Computed values

Q: What does r2SCAN with spin–orbit coupling give for PbMnI4 (C2/m)?
A: The MAE/V is 0.0077 MJ/m³ and the magnetocrystalline energy is 0.011 meV per magnetic atom.

Q: What does r2SCAN with spin–orbit coupling give for Fe1 Nb1 Rh2 (P4/mmm)?
A: The MAE/V is 0.36 MJ/m³, the magnetocrystalline energy is 0.13 meV per magnetic atom, the anisotropy field is 1.6 T, the magnetic hardness parameter √(K/(μ₀M_s²)) is 1.22 and the theoretical maximum energy product is 60 kJ/m³.

Task: estimate the r2SCAN with spin–orbit coupling result for Au6 Pd1 V1 (P4/mmm).
Answer: MAE/V 0.51 MJ/m³ and magnetocrystalline energy 0.43 meV per magnetic atom

Task: estimate the r2SCAN with spin–orbit coupling result for W3Fe (Cmmm).
Answer: MAE/V 0.55 MJ/m³ and magnetocrystalline energy 0.21 meV per magnetic atom

Q: What does r2SCAN with spin–orbit coupling give for Cu4 Ni4 Pt1 (I4/mmm)?
A: The MAE/V is 1.60 MJ/m³ and the magnetocrystalline energy is 0.26 meV per magnetic atom.

Q: What does r2SCAN with spin–orbit coupling give for FePd2Pt8 (C2/m)?
A: The MAE/V is 1.19 MJ/m³, the magnetocrystalline energy is 1.2 meV per magnetic atom, the anisotropy field is 6.7 T, the magnetic hardness parameter √(K/(μ₀M_s²)) is 2.76 and the theoretical maximum energy product is 39 kJ/m³.

Task: estimate the r2SCAN with spin–orbit coupling result for Ag1 C1 Fe1 Sc2 (P4/mmm).
Answer: MAE/V -0.30 MJ/m³ and magnetocrystalline energy -0.15 meV per magnetic atom

Q: What does r2SCAN with spin–orbit coupling give for Co1 La1 Sc2 (P4/mmm)?
A: The MAE/V is -0.098 MJ/m³ and the magnetocrystalline energy is -0.057 meV per magnetic atom.

Task: estimate the r2SCAN with spin–orbit coupling result for Co5 Ge3 Zn1 (P6_3/mcm).
Answer: MAE/V 0.72 MJ/m³, magnetocrystalline energy 0.095 meV per magnetic atom, anisotropy field 3.6 T, magnetic hardness parameter √(K/(μ₀M_s²)) 1.87 and theoretical maximum energy product 51 kJ/m³

Q: What does r2SCAN with spin–orbit coupling give for Hf2CoIr (P4/mmm)?
A: The MAE/V is 3.20 MJ/m³, the magnetocrystalline energy is 1.3 meV per magnetic atom, the anisotropy field is 29 T, the magnetic hardness parameter √(K/(μ₀M_s²)) is 7.14 and the theoretical maximum energy product is 16 kJ/m³.

Task: estimate the r2SCAN with spin–orbit coupling result for Zr4FePd (P4/mcc).
Answer: MAE/V 0.18 MJ/m³ and magnetocrystalline energy 0.14 meV per magnetic atom

Task: estimate the r2SCAN with spin–orbit coupling result for Al9 Fe3 Y1 (C2/m).
Answer: MAE/V 0.0071 MJ/m³ and magnetocrystalline energy 0.0029 meV per magnetic atom